Calculated properties

With transition-state theory on HSE06-D3(BJ)//r2SCAN+rVV10, we obtain for the reaction O-H* + Ru(tmm)(CO)3 → O-Ru(CO)3(tmm·H)* (Ru(tmm)(CO)3 = tricarbonyl(trimethylenemethane)ruthenium) at a full inhibitor layer of 3-hexyne (bound by hexyne + H* → C6H11*; 3.0 per nm²) on hydroxylated monoclinic ZrO2(-111), with 4.5 bridging OH per nm² (1.33 nm² cell, gas at 10 Pa) (remark: not checked against measurements; a higher saddle may lie on the way; the product can fall back, so it assumes a further step that takes 1 s; with estimated vibrations) a log10 of the site-normalised net rate (s⁻¹) at 150 °C, parallel reactions not considered of -44.0, a log10 of the site-normalised net rate (s⁻¹) at 250 °C, parallel reactions not considered of -38.1 and a log10 of the site-normalised net rate (s⁻¹) at 350 °C, parallel reactions not considered of -34.2. Calculations on an isolated pair of neutral Kr and W atoms (lowest electronic state found, head-on collision, by centre-of-mass energy) with scalar-relativistic LDA (remark: not checked against measurements) yield a closest-approach distance at 300 eV of 0.929 Å, a closest-approach distance at 1000 eV of 0.685 Å and a closest-approach distance at 3000 eV of 0.506 Å. Calculations on the reaction [C3H7O]* + Hf(NMe2)4 → NMe2* + [C3H7O]Hf(NMe2)3 (Hf(NMe2)4 = tetrakis(dimethylamido)hafnium) at a full inhibitor layer of isopropanol (bound by iPrOH → C3H7O* + ½ H2; 3.8 per nm²), less one molecule per cell, on clean Ru(0001) (cell footprint 1.57 nm²) with optB88-vdW//r2SCAN+rVV10 (remark: not checked against measurements; from a constrained structure, not a true saddle; the top may be a constrained point on the way into the layer) yield an ETS − E(separated reactants) of -0.18 eV. Calculations on the Mn(Ga) defect in wurtzite GaN (space group P6_3mc) (charge 0, spin 2, about C3v symmetry, nucleus: N with 1 Mn at 1.91 Å and 3 Ga at 1.97 to 1.98 Å, 1.91 Å from the atom with the most spin) with HSE06 yield an isotropic ¹⁴N hfcc of -4.04 MHz, a dipolar hyperfine coupling T of ¹⁴N (A∥ = A_iso + 2T) of -1.85 MHz, a ¹⁴N nuclear quadrupole coupling constant of 0.96 MHz, a quadrupole asymmetry parameter of 0.00, a Voronoi atomic spin population ρ of -0.095 electrons and an integrated s spin density inside the atomic PAW sphere of -0.008 electrons. With r2SCAN-D4/SMD//B3LYP-D4, we obtain for the aqueous cleavage of the B-O bond of B(OH)2-OSi(OH)3 (a cluster model of borosilicate glass) by NH3 (3 further explicit waters, etchant at 1 mol/L, associative path) (remark: this method missed its lab check) a Gibbs free energy change from the separated reactants to the product complex at 25 °C of 10.8 kJ/mol. Calculations on a Zn atom (neighbours O at 1.97, 1.98 and 2.03 Å; H at 1.68 Å; nearest metal Zn at 2.91 Å; 1.68 Å from the defect) at an O vacancy holding one H (charge +1; as H on metal; the missing O was bonded to 1 In and 3 Zn; nearest metals Zn at 2.0 Å, Zn at 2.0 Å, In at 2.4 Å, Zn at 2.4 Å and Zn at 3.2 Å) in amorphous In-Zn oxide (In:Zn = 1:3) with HSE06 on r2SCAN geometries (remark: such values missed their lab check; a learned potential made the glass) yield a C_Q(⁶⁷Zn) of 12.5 MHz and a η (EFG) of 0.33. Calculations on Sb-doped SiGe (F-43m, 3.7×10²⁰ cm⁻³, 1.56% of Si sites substituted) (ordered alloy, periodic dopants in charge state q = 0, undoped lattice parameters from r2SCAN, w/o SOC) with TASK on r2SCAN geometries (remark: the same calculation in HSE06 missed its lab check) yield a rigid-band electron optical effective mass of the undoped host at equal carrier density of 0.323 m₀ and a bare plasma frequency ωp of the pristine host under rigid-band n-type doping to the same carrier density of 1.25 eV. With HSE06 on r2SCAN geometries, we obtain for an O atom (bonded to 4 In; to 3 In without the defect; 2.66 Å from the defect) at an O vacancy holding one H (charge +1; as H on metal; the missing O was bonded to 3 In; nearest metals In at 1.6 Å, In at 2.2 Å, In at 2.4 Å, In at 3.1 Å and In at 3.8 Å) in non-crystalline In2O3 (remark: such values missed their lab check; a learned potential made the glass; includes a lasting rearrangement of the glass) a nuclear quadrupole coupling constant C_Q of ¹⁷O of 4.43 MHz. With rev-vdW-DF2//r2SCAN+rVV10, we obtain for Mo(NtBu)2(NMe2)2 adsorbed on α-cristobalite SiO2(101) with 4.9 single silanols per nm² (associative (non-dissociative) adsorption at 0.61 nm⁻²) (remark: the same calculation in r2SCAN+rVV10 missed its lab check) an electronic adsorption energy ΔE_ads, exothermic negative of -1.06 eV. Calculations on the gas-phase reaction Zr(SH)4 → Zr(SH)3 + SH with CCSD(T)//PBE0-D3(BJ) (remark: not checked against measurements) yield a BDE_298 of 369.4 kJ/mol. Calculations on Mn on Hf's site in free-standing monolayer 1T-HfS2 with rev-vdW-DF2 (remark: such values missed their lab check) yield a (0/−) acceptor level above the valence band of 1.05 eV, a (0/−) acceptor level below the conduction band of 0.17 eV, a (0/-1) transition level referenced to vacuum of -5.47 eV, a (−/2−) double acceptor level above the valence band of 1.67 eV, a (−/2−) double acceptor level below the conduction band of -0.45 eV and a (-1/-2) transition level referenced to vacuum of -4.85 eV. With HSE06, we obtain for interstitial H near the interface of SiO2 on the polar faces of GaN (N-face (000-1) GaN against a-SiO2, interface 2, 3.9 Å into the amorphous side, neighbours 1 O (charge +1) or 1 Ga (charge -1)) (remark: one site in one model; this method missed its lab check) an isotropic part of the 1H hyperfine tensor at the atom with the largest spin, charge state 0 of 1444.8 MHz.